{"compound": "SiO₂/4H-SiC structure with polar interfaces", "system": "Si atom (bonded to 3 C at 1.90 to 1.96 Å and 1 Si at 2.49 Å; 1.9 Å from the defect's centre; 6.4 Å into the 4H-SiC from the interface at the C face (000-1) of 4H-SiC) at a C vacancy (charge -2; 6.4 Å into the 4H-SiC from the interface at the Si face (0001) of 4H-SiC) in a stack", "method": "r2SCAN ΔSCF on HSE06 geometries", "remark": "atoms' shifts narrowly missed their lab check; one small model of the interface; the frozen core made Si's shifts 12% too large in test molecules", "defect-induced shift in the Si 2p binding energy of the same atom [eV]": -1.78}
{"compound": "Si4O5N2 on Si(001)", "system": "Si atom (bonded to 4 O at 1.62 to 1.63 Å; 1.8 Å from the defect's centre; 4.2 Å into the amorphous Si4O5N2 from the interface) at an N vacancy (charge 0; spin moment 1 μB; 3.0 Å into the amorphous Si4O5N2 from the interface) in a stack", "method": "r2SCAN ΔSCF on HSE06 geometries", "remark": "atoms' shifts narrowly missed their lab check; one small model of the interface; the mean of any spin-split line; atoms move off their sites; the frozen core made Si's shifts 12% too large in test molecules; includes this model's interface dipole", "Si 2p BE shift (zero at the mean line inside defect-free Si) [eV]": 3.67}
{"compound": "SiO₂-on-silicon system with (001) substrate orientation", "system": "Si atom (bonded to 1 H at 1.60 Å and 3 Si at 2.34 Å; bonded to the added H; 8.1 Å into the Si from the interface) at interstitial H (charge +1; 7.0 Å into the Si from the interface) in a stack", "method": "HSE06 ΔSCF", "remark": "atoms' shifts narrowly missed their lab check; one small model of the interface; the frozen core made Si's shifts 12% too large in test molecules", "Si 2p BE shift (zero at the mean line inside defect-free Si) [eV]": 1.17}